* Pt2Si3 (space group P63/mmc), r2SCAN structure: r2SCAN ρλ along the a axis at constant λ 11.6 ×10⁻¹⁶ Ω m², (ρ₀λ)_c, constant mean free path 18.6 ×10⁻¹⁶ Ω m², ρ×λ figure of merit (constant mean free path, from the isotropic average of the conductivity tensor) 13.3 ×10⁻¹⁶ Ω m²
* WF₆/RuAl(110), clean surface, molecularly adsorbed at 1.00 per nm²: r²SCAN+rVV10 (remark: partly dissociated, with a bond stretched by over 18%; at best metastable, as a reacted form is lower in r2SCAN+rVV10) Bader net charge on the adsorbed molecule or its fragments -2.03 e, work function change upon adsorption 0.82 eV
* cubic OsAl (space group #221), complex of one Os atom on an Al site and one Al vacancy: PBEsol (remark: not checked against measurements; its lowest form is Os vacancy plus 2 × Os on Al's site) binding energy of the complex (Os vacancy and 2 × Os on Al's site, positive = bound) 1.52 eV
* a free-standing (100) film of 6 cation layers cut from polar orthorhombic (Pca21) HfO2, polar axis c, 1×2 cell, bare, doped with 1 Si for Hf per 51 Å² cell, dopants in the outermost cation layer: r²SCAN+rVV10 (remark: not checked against measurements; the doped film is only metastable; the k-mesh can miss a band edge) IP (surface near the dopants) 7.56 eV, ionization potential on the side away from the dopants 7.60 eV, χ (dopant-side surface) 3.33 eV, electron affinity of the far surface 3.37 eV, calculated band gap Eg (counting any surface states) 4.24 eV
* F-43m InAs host with tin incorporated at 3.7% of the indium lattice positions (6.6×10²⁰ cm⁻³), ordered neutral dopants, r2SCAN+rVV10 lattice parameters of the pristine host, spin-orbit coupling neglected: TASK on r²SCAN geometries (remark: the same calculation in HSE06 missed its lab check; the band is ill-defined at some k-points; the Fermi level is uncertain; the sampled k-points may miss some valleys) Fermi level with the valence band maximum set to zero 1.887 eV, absorption-edge blueshift 1.351 eV
* La substituting for Hf at the 180° domain wall on (010) in ferroelectric orthorhombic (Pca2_1) Hf₀.₅Zr₀.₅O₂, Pbca-like DW, reversed tetragonal mode, in-register polar layers, c-layered cations, q = -1, defect at nonpolar parent position (0, 0, 0), ADW = 53 Å² per defect, DW motion via the through-cation-plane O path: LDA on r²SCAN+rVV10 geometries (remark: not checked against measurements; uncorrected for its images' field, which can attract the wall) activation energy for the domain wall to step through the defect (easier direction) 0.729 eV, activation energy for the domain wall to step through the defect (harder direction) 0.819 eV, overall barrier to wall passage through the defect, lower-barrier direction 0.885 eV, largest overall uphill energy for the domain wall to get past the defect, harder of the two directions 0.953 eV
* non-symmetric 82° GB on (5̄ 5 6̄)_1/(2 1 1̄)_2 in the θ phase of CuAl₂: r2SCAN (remark: not checked against measurements; sensitive to the k-points) specific grain boundary energy 0.31 J m-2
* Si, Au–Al defect pair (Au_Si–Al_Si), charge -2, atom: Si with 3 Si at 2.32 to 2.36 Å and 1 Au at 2.36 Å, 2.4 Å from the defect: r²SCAN ΔSCF (remark: such values missed their lab check; one k-point can split like atoms by about 0.3 eV; the frozen core may make Si's shifts 10 to 20% too large) Si 2p binding energy shift with respect to the pristine bulk -1.12 eV, initial-state term of ΔEB(Si 2p) (defective minus perfect crystal) -1.04 eV, final-state relaxation contribution to the Si 2p BE shift from the perfect-lattice value -0.08 eV
* clean Mo(110), reaction Ru(tmm)(CO)3 → Ru(tmm)(CO)2* + CO* (Ru(tmm)(CO)3 = tricarbonyl(trimethylenemethane)ruthenium) at a full inhibitor layer of bis(dimethylamino)dimethylsilane (bound by SiMe2(NMe2)2 → SiC6H17N2* + ½ H2; 2.0 per nm²), less one molecule per cell,, 1.54 nm² surface unit cell: r²SCAN+rVV10 (remark: not checked against measurements; an unconfirmed saddle; the inhibitors move aside, over an unknown barrier) TS energy relative to separated reactants -5.00 eV, activation barrier from the adsorbed state 0.38 eV, change in transition-state energy on inhibition, inhibited minus uninhibited, most favourable site on each surface 0.35 eV
* monoclinic HfO₂ (space group #14), Co on the Hf site, total magnetic moment 3 μB for q = +2 and 2 μB for q = +1, metastable configuration at q = +1: DD-r²SCAN (remark: the same atoms are lower as another defect; the spin is unsure; such values missed their lab check) emission bandwidth at 0 K for electron capture by a center of charge +2 0.47 eV
* gas-phase dissociation AlCl2(SMe)⁺ → AlCl2 + SMe⁺: ωB97M-V//ωB97X-D3(BJ) (remark: not checked against measurements) D(0 K) 3.70 eV
* SiH(NMe2)3 adsorbed on bare cubic TaN(100), distorted, molecularly adsorbed at 0.65 per nm²: rev-vdW-DF2 (remark: the same calculation in r2SCAN+rVV10 missed its lab check; the thin slab distorts; the surface is metastable, as it has a lower form) ΔE_ads (negative means binding) -2.09 eV
* two layers of pseudomorphic Rh on Cu(111): RPBE (remark: the added element's arrangement is assumed) electron work function 5.06 eV
* GaN, P–F defect pair (P_N–F_N), ground-state structure at each charge state q: HSE06 (remark: not checked against measurements) P_min (q = 0), lowest principal value of the elastic dipole tensor Pij (P > 0 for expansion) 13.8 eV, P2 (q = 0), elastic dipole tensor eigenvalue with P1 ≤ P2 ≤ P3 (positive for expansion) 27.1 eV, largest principal value of the elastic dipole tensor in charge state 0 (positive for lattice expansion) 32.7 eV
* amorphous InGaZnO4, Ga atom (bonded to 4 O; 2.99 Å from the defect) at interstitial H (charge +1; as a hydroxyl; nearest metals In at 2.6 Å, In at 2.7 Å, Ga at 3.0 Å, Ga at 3.0 Å and Zn at 3.4 Å): HSE06 on r²SCAN geometries (remark: such values missed their lab check; a learned potential made the glass) nuclear quadrupole coupling constant C_Q of ⁷¹Ga -21.1 MHz
* Ta (space group Im-3m), in uniaxial strain normal to (110), lateral lattice held: r2SCAN (remark: past the first instability in r2SCAN) volumetric strain at a tensile strain of 27% 27.0 %, volumetric strain at a tensile strain of 30% 30.0 %, volumetric strain at a tensile strain of 33% 33.0 %, volumetric strain at a tensile strain of 36% 36.0 %, volumetric strain at a tensile strain of 39% 39.0 %
* Hf₀.₅Zr₀.₅O₂ + 9.38 at.% Co (cation basis), orthorhombic Pbca, antipolar, with 4.69% of O sites empty to balance the dopant charge, zero stress, one Zr₁₅Hf₁₄Co₃O₆₁ special quasirandom structure (SQS): r²SCAN+rVV10 cell volume divided by the number of cation sites 33.24 Å3, total spin magnetic moment per cell, from a ferromagnetic starting configuration 9 Bohr magnetons
* the aqueous reaction H2O + SiH3(GeH3) → GeH3(OH) + SiH4, undissociated molecules at 1 mol/L in pure water, no explicit solvent: LC-ωPBE-D3(BJ)/SMD//B3LYP-D4 (remark: checked against only a few measurements) Gibbs free energy of reaction at 25 °C -3.1 kJ/mol
* hexagonal Ru (space group #194), substitutional As solute on the Ru site at the (0001) growth fault (I1): r2SCAN (remark: this method missed its lab check; the reference site may not be converged) Δγ per 1% of sites (dilute random solution estimate) -20.2 mJ/m²
* amorphous ternary oxide containing indium and gallium in a mole ratio of 1 to 5, O atom (bonded to 3 Ga; 2.62 Å from the defect) at an O vacancy holding two H (charge 0; as two H on metals; the missing O was bonded to 3 Ga; nearest metals Ga at 2.0 Å, Ga at 2.0 Å, Ga at 2.5 Å, Ga at 3.2 Å and Ga at 3.6 Å): LAK on r²SCAN geometries (remark: such values missed their lab check; a learned potential made the glass; the sign means little, as η is near 1) ¹⁷O C_Q 3.58 MHz
* amorphous phase of In-Ga-Zn-O with 3:1:2 cation stoichiometry, Zn atom (neighbours O at 1.91, 2.01 and 2.05 Å; H at 1.67 Å; nearest metal Zn at 2.66 Å; 1.67 Å from the defect) at an O vacancy holding one H (charge -1; as H on metal; the missing O was bonded to 2 In and 2 Zn; nearest metals In at 1.3 Å, In at 1.7 Å, In at 2.8 Å, Zn at 3.8 Å and Ga at 3.8 Å): LAK on r²SCAN geometries (remark: such values missed their lab check; a learned potential made the glass; metals trap two of the electrons, and in HSE06 such forms are almost never as stable as charge +1; the sign means little, as η is near 1) ⁶⁷Zn NQCC (C_Q) -21.8 MHz, EFG tensor asymmetry 0.99
* F-43m GaAs host with carbon incorporated at 1.56% of the gallium lattice positions (3.4×10²⁰ cm⁻³), neutral dopants arranged periodically, fixed undoped r2SCAN cell, without spin-orbit interaction: r2SCAN (remark: not checked against measurements; its carriers are neither clearly free nor bound) ΔE_VBM (doped minus undoped, host cores aligned) -0.013 eV, unfolded spectral weight of the valence band maximum 98 %, C character at the top of the valence band 0.2 %
* c-In₂O₃, Cr on the In site, charge +1, spin 1, on the In site with 6 O at a mean 2.19 Å, about C2 symmetry, nucleus: In with 6 O at 2.11 to 2.26 Å, 3.83 Å from the atom with the most spin, mean of 2 alike: HSE06 e²Qq/h of ¹¹⁵In -155 MHz, asymmetry parameter of the electric-field-gradient (EFG) tensor 0.27, atomic spin population (Voronoi partitioning) 0.000 electrons, net s-electron spin within the atom's projector augmented-wave sphere 0.001 electrons, d-projected spin magnetization within the atom's PAW sphere -0.001 electrons
* gaseous AlCl3(PH3), name: trichloro(phosphine)aluminium: ωB97M-V without VV10//ωB97X-D3(BJ) (remark: not checked against measurements) mean electronic polarisability at zero frequency 13.8 Å3